Simulation summary

Compound & Symmetry & Case & Functional & Principal ¹³C hyperfine value (smallest in size) [MHz] & Principal ¹³C hyperfine value (middle in size) [MHz] & Principal ¹³C hyperfine value (largest in size) [MHz] & Core-polarization part of the isotropic ¹³C hyperfine coupling [MHz] \\
\hline
4H-SiC & P63mc & P on Si's site next to a vacancy of Si, 4H polytype, charge 0, spin 3/2, on the hexagonal site of Si and the quasi-cubic site of Si, about Cs symmetry, nucleus: C with 3 Si at 1.83 to 1.84 Å, with the most spin & hybrid DFT (HSE06) & 21.4 & 21.5 & 80.5 & -22.6 \\
C & Fd-3m & F on C's site, charge +2, spin 1/2, about C3v symmetry, nucleus: C with 4 C at 1.53 to 1.57 Å, 2.31 Å from the atom with the most spin, mean of 3 alike & hybrid DFT (HSE06) & 11.6 & 11.7 & 16.4 & -1.00 \\